r²SCAN predicts that CsCmO₂ (P6₃/mmc) has a VB1–VB2 splitting in the spin channel of the VBM of 0.00 eV.
r²SCAN predicts that Rb₂ReF₆ (P3̄m1) has a VB1–VB2 splitting in the spin channel of the VBM of 0.00 eV.
r2SCAN+U+rVV10 gives SrMnInBr₅ (C2/c) a VB1–VB2 splitting in the spin channel of the VBM of 0.11 eV.
r2SCAN+U+rVV10 gives BaMnBr5 (C2/c) a VB1–VB2 splitting in the spin channel of the VBM of 0.00 eV.
r²SCAN gives KNaAgF₆ (C2) a VB1–VB2 splitting in the spin channel of the VBM of 1.12 eV and a splitting between the highest spin-up and highest spin-down valence states of 0.97 eV.
r2SCAN+rVV10 gives WSe6AtCl6 (P-1) a VB1–VB2 splitting in the spin channel of the VBM of 0.74 eV.
r2SCAN+rVV10 gives Rb₂CdPuSe₄ (P2/m) a VB1–VB2 splitting in the spin channel of the VBM of 0.00 eV.
r2SCAN+U predicts that V2F7 (C2/c) has a VB1–VB2 splitting in the spin channel of the VBM of 0.00 eV.